DFT results

The O interstitial in trigonal W2C (ditungsten carbide) (P-31m) (under 1 bar of O2, if no compound forms) was studied in RPBE on rescaled r2SCAN geometries (remark: not checked against measurements), where its log10 of the solubility in O atoms per host atom (100 °C) equals -8.0, its log10 of the solubility in O atoms per host atom (400 °C) equals -6.7 and its log10 of the solubility in O atoms per host atom (800 °C) equals -6.0.

Within PBEsol, the band of the bend of OH bonded to two Zn (the lower in wavenumber of 2 such; one mode per cell) at the reacting site before the step O-H* + Si(OEt)4 → O-Si(OEt)3* + EtOH on amorphous InGaZnO4 with 6.9 OH per nm² (1.2 nm² cell) (remark: not checked against measurements; one small patch, and a learned potential made the glass; less sure, as it couples to atoms that were held; rough, from few k-points) is found to have an infrared intensity (per cell, summed over both in-plane directions) of 89 km/mol.